Task: estimate the PET-MAD-S 1.6 (machine-learned potential) result for GaInNSb (R3m).
Answer: C44 20.44 GPa

Task: estimate the MACE-MPA-0 (machine-learned potential) result for CoMg4O5 (R-3m).
Answer: C44 91.04 GPa and Poisson's ratio from the Hill-averaged bulk and shear moduli 0.235

Task: estimate the MACE-MPA-0 (machine-learned potential) result for In6SrZr (P4/mmm).
Answer: C44 31.03 GPa and Poisson's ratio from the Hill-averaged bulk and shear moduli 0.288

Task: estimate the MACE-MPA-0 (machine-learned potential) result for ordered NiGe0.5Si0.5 (Pmm2).
Answer: C44 74.98 GPa and Poisson's ratio from the Hill-averaged bulk and shear moduli 0.344

Q: What does EAM (force field) give for Ni3Al5 (P4/mmm) (remark: doubtful: it relaxed to a cell whose proportions differ from the given one's by over 8%)?
A: The C44 is 49.88 GPa and the Poisson's ratio from the Hill-averaged bulk and shear moduli is 0.321.

Q: What does SevenNet-0 (machine-learned potential) give for CoFe3NiPd (P4mm)?
A: The C44 is 74.03 GPa.

Task: estimate the PET-MAD-S 1.6+D3(BJ) (machine-learned potential) result for 3R-molybdenum(IV) selenide.
Answer: C44 16.01 GPa

Task: estimate the PET-OMat-S (machine-learned potential) result for MoSi6W2 (I4/mmm).
Answer: C44 168.2 GPa, Poisson's ratio from the Hill-averaged bulk and shear moduli 0.196, isotropic aggregate VP 7.062 km/s, polycrystalline transverse sound velocity 4.342 km/s and θD from elastic constants 597.1 K